Within r²SCAN on r²SCAN+rVV10 geometries, a surface W atom (bonded to 10 W, and to O of the adsorbate; 0.1 Å above the adsorbate-free surface's top heavy atom) beside the adsorbed product of the step AlMe2(OiPr) → AlMe(OiPr)* + Me* on pristine tungsten (110) substrate (surface coverage 0.88 nm⁻²) (remark: the product may have lower forms) is found to have a Bader atomic charge q(W) in the electronic ground state of 0.28 e and a final-state Bader charge of W, including the core-hole charge of -0.31 e. A Ta substitutional on W paired with a N substitutional on S in 2H-tungsten(IV) sulfide (2H polytype, at the measured lattice, charge 0, atom: W with 1 N at 2.00 Å and 5 S at 2.40 to 2.43 Å, 2.0 Å from the defect) was studied in r²SCAN, where its ground-state q_Bader(W) equals 1.53 e and its defect-induced change in the Bader charge on tungsten equals 0.15 e. A W atom (bonded to 4 N, and to 3 N of the surface) of intact adsorbed W(NtBu)2(NMe2)2 on bare (0001) β-Si3N4 (surface coverage 0.67 nm⁻²) was studied in r²SCAN on r²SCAN+rVV10 geometries (remark: the surface is metastable, as it has a lower form; partly dissociated, with a bond stretched by over 18%), where its Bader atomic charge q(W) in the electronic ground state equals 2.47 e. Within r²SCAN, W interstitial in a-Si4O5N2 (total charge +1, sample mean over the set of cells) (remark: a learned potential made the glass) is found to have a Bader atomic charge of W at the migration starting point of 1.18 e, a total magnetic moment in the initial state of migration of 3 μ_B, a shortest interatomic distance to W in the initial state of migration of 1.97 Å and a strain energy of the amorphous host at the initial state of the hop of 3.73 eV.